Computed values

Within r²SCAN, trigonal KZr18C9Br18 (P-3m1, trigonal) is found to have a bulk modulus B of 27 GPa.
Within r²SCAN, rhombohedral Zr3C2As2 (R-3m, rhombohedral) is found to have a bulk modulus B of 161 GPa.